Compound & Symmetry & Functional & Free-carrier plasma frequency [eV] & RMS Fermi velocity [×10⁵ m/s] & λ × ρ$_0$ [×10⁻¹⁶ Ω m²] & Minimum plasma frequency [eV] & Maximum plasma energy ħω_p [eV] & ρλ along the most favorable axis [×10⁻¹⁶ Ω m²] \\
\hline
Zr$_2$IrPd & Amm2 & r2SCAN meta-GGA & 3.96 & 3.66 & 12.7 & 3.31 & 4.29 & 11.3 \\